DFT results

According to DFT-r2SCAN, Ti4MoCu [P4/mmm] has a titanium 3d occupation number per atom of 2.9, an occupied Ti 3d band center relative to the Fermi level of -1.28 eV, a molybdenum 4d occupation number per atom of 5.6, an occupied Mo 4d band center relative to the Fermi level of -1.89 eV, a copper 3d occupation number per atom of 9.6 and an occupied Cu 3d band center relative to the Fermi level of -3.54 eV.
According to DFT-r2SCAN, Li3IrO4 [C2/m] has a cell volume per atom of 9.0 Å³/atom.
According to DFT-r2SCAN, Ni6Zn5Al [P2/m] has a worst-axis ρ0λ of 14.6 ×10⁻¹⁶ Ω m².
At the DFT-r2SCAN level, Ti4Nb3Bi [P4/mmm] shows a R(450 nm) of 51 %, a R(550 nm) of 54 %, a R(633 nm) of 57 % and a R(650 nm) of 58 %.
At the r2SCAN+rVV10 level, La7C2Bi3 [Cmmm] shows a wavelength of the dip in R(λ) of 740 nm and a reflectivity at the dip wavelength of 37 %.
According to r2SCAN+rVV10, In2Te5(II) has a calculated logarithmic volume derivative of the minimum direct bandgap of 2.48 eV and a bulk modulus (K) of 18.4 GPa.
According to DFT-r2SCAN, Sc2MgCu [P4/mmm] has a Mg NQCC (absolute value) of 3.50 MHz, a highest-frequency Mg NQR line of 1.05 MHz, a Cu-site Vzz of 0.66 ×10²¹ V/m², an EFG asymmetry parameter η at the Cu site of 0.00, a Cu NQCC (absolute value) of 3.51 MHz and a highest-frequency Cu NQR line of 1.75 MHz.
At the DFT-r2SCAN level, Sr2Pd4Ga3Al [P-4m2] shows an aluminum 3p occupation number per atom of 2.1 and an occupied Al 3p band center relative to the Fermi level of -2.82 eV.